DFT results

Compound & Case & Method & Remark & Intrinsic coercive field from the maximum slope of the switching path, forward [MV/cm] & Ideal coercive field from the steepest point of the switching energy profile, backward [MV/cm] \\
\hline
Ce-substituted Pca2₁ ZrO₂, 6.25% of cation sites & (001) layer under equibiaxial strain of 0%, one Zr₃₀Ce₂O₆₄ special quasi-random cell, domain-wall-free switching through Pbcm with oxygen displaced across the cation layers & LDA & the same calculation in r2SCAN+rVV10 missed its lab check; real films switch at far lower fields & 14.2 & 14.2 \\
polar orthorhombic (Pca21) ZrO2 with Sc on 6.25% of the cation sites and compensating vacancies on 1.56% of the O sites & (111) film at -2% biaxial strain, one quasi-random Zr30Sc2O63 cell, uniform polarization reversal with the polar and spacer layers swapping roles & r²SCAN & the same calculation in r2SCAN+rVV10 missed its lab check; real films switch at far lower fields & 8.0 & 5.7 \\
wz-GaN with Sc on 25% of all cation sites, added plane by plane to adjacent (0001) layers & stress-free Ga₃₆Sc₁₂N₄₈ supercell, coherent polarization reversal via the layered hexagonal structure & r²SCAN & the same calculation in r2SCAN+rVV10 missed its lab check; real films switch at far lower fields & 38.2 & 37.8 \\
wurtzite AlN co-doped with Ca (4.17% of cation sites) and Ta (2.08% of cation sites) & unstressed, one Al₄₅Ca₂TaN₄₈ SQS, uniform polarity inversion across the flat-layer hexagonal state & LDA & the same calculation in r2SCAN+rVV10 missed its lab check; real films switch at far lower fields & 24.2 & 24.2 \\
wurtzite AlN co-doped with Mg (25% of cation sites) and Si (25% of cation sites) & unstressed, one Al₂₄Mg₁₂Si₁₂N₄₈ SQS, uniform polarity inversion across the flat-layer hexagonal state & PBEsol & the same calculation in r2SCAN+rVV10 missed its lab check; real films switch at far lower fields & 31.0 & 28.8 \\
wurtzite-structure AlN with 16.7% of its cation sites occupied by La & unstressed, one Al₄₀La₈N₄₈ SQS, uniform polarity inversion across the flat-layer hexagonal state & r2SCAN+rVV10 & this method missed its lab check; real films switch at far lower fields & 40.7 & 36.3 \\
wurtzite AlN co-doped with Zn (8.33% of cation sites) and Si (8.33% of cation sites) & biaxially strained (-1%) (0001) film, single Al₄₀Zn₄Si₄N₄₈ SQS, coherent polarization reversal through the layered hexagonal phase & LDA & the same calculation in r2SCAN+rVV10 missed its lab check; real films switch at far lower fields & 41.1 & 42.0 \\
wurtzite AlN with Ga on 16.7% of the cation sites & stress-free, one quasi-random Al40Ga8N48 cell, uniform polarization reversal through the layered hexagonal structure & PBEsol & the same calculation in r2SCAN+rVV10 missed its lab check; real films switch at far lower fields & 32.4 & 32.4 \\